{"formula": "Mg2RuH4", "sg": "No. 63", "case": "temperature: 600, bands: hse06, doping: 20", "xc": "Boltzmann transport at a constant relaxation time (r²SCAN's bands fitted to HSE06's, with spin-orbit coupling)", "Seebeck coefficient with 10²⁰ electrons per cm³ at 600 K from the bands alone [μV/K]": -237, "conductivity mass with 10²⁰ electrons per cm³ at 600 K [mₑ]": 0.85, "complexity factor with 10²⁰ electrons per cm³ at 600 K": 2.1, "peak power factor with electrons at 600 K for 10 fs [μW/(cm K²)]": 23.7, "peak power factor with electrons at 600 K for 10 fs along the best axis [μW/(cm K²)]": 28.8, "ratio of the best axis's peak power factor with electrons at 600 K to the worst axis's at that doping": 1.4}